{"compound": "Zr2Te", "space_group": "P63/mmc", "method": "HSE", "bulk modulus [GPa]": 102}
{"compound": "Cu₃Se₂", "space_group": "R32", "system": "lattice parameters set to Pd₃Se₂ values", "method": "SevenNet-l3i5 (machine-learned potential)", "bulk modulus [GPa]": 30}
{"compound": "HfZrW2C2N2", "space_group": "C2/m", "method": "SevenNet-0 (machine-learned potential)", "bulk modulus [GPa]": 278}
{"compound": "NaZnPbSb", "space_group": "F4̄3m", "method": "vdW-DF3-opt2", "bulk modulus [GPa]": 35}
{"compound": "MnPd₂Co₃", "space_group": "C2/m", "method": "GGA-PBEsol", "bulk modulus [GPa]": 188}
{"compound": "Ti₃PtO", "space_group": "Pm3̄m", "method": "SevenNet-0 (machine-learned potential)", "bulk modulus [GPa]": 174}
{"compound": "C₃Si₃N₈", "space_group": "P6̄", "method": "GGA-PBEsol", "bulk modulus [GPa]": 273}
{"compound": "TaW₆Mo", "space_group": "P4/mmm", "method": "SevenNet-0 (machine-learned potential)", "bulk modulus [GPa]": 296}
{"compound": "TiTaCo6", "space_group": "Fm-3m", "method": "GGA-PBEsol", "bulk modulus [GPa]": 257}
{"compound": "Ni₃AuN", "space_group": "Pm3̄m", "method": "SevenNet-0 (machine-learned potential)", "bulk modulus [GPa]": 138}
{"compound": "AgFeI₄", "space_group": "C2", "method": "PET-OMat-S (machine-learned potential)", "bulk modulus [GPa]": 4}
{"compound": "Mg₃Cu₂Zn", "space_group": "Cmmm", "method": "PET-OMAD-S (machine-learned potential)", "bulk modulus [GPa]": 65}